When ordered Sn$_{0.5}$Ge$_{1.5}$SiN$_{4}$ in Pm (biaxial ε$_{∥}$ = +2.4%, (001) plane) is calculated with GGA-PBE, the energy relative to the unstrained structure is 10.88 meV/atom and the mean in-plane stress (negative in compression) is 5.550 GPa. We ran MACE-MPA-0 (machine-learned potential) on ordered NiGe$_{0.25}$Si$_{0.75}$ in R3 (under +2.4% shear between [11$\bar{2}$0] and [0001]) and found that its energy relative to the unstrained structure is 1.008 meV/atom and its shear stress is 1.158 GPa.